Calculated properties

compound  space group  case  functional  result  observed
FeSi  P6/mmm  -  r²SCAN  density ρ 5.415 g/cc; mean nearest-neighbour distance 2.389 Å; unit-cell edge length a 4.781 Å; length of lattice vector c 3.900 Å; mean bond length between the Si site and its 6 nearest neighbours 2.390 Å  FeSi (P213): density = 6.17 g/cm³
Rb2ThCl4IBr  #8  -  PET-OMat-S (machine-learned potential)  minimum optical phonon frequency ω_min at the Γ point (imaginary modes negative) 10.48 cm-1  -
MgY2SiO6  #87  at the lattice parameters of MgLa2SiO6  HSE  calculated bandgap energy 5.1 eV  -
FeMn3B2  #42  +2% (001) biaxial strain  HSE12s  calculated bandgap energy 0.0 eV  -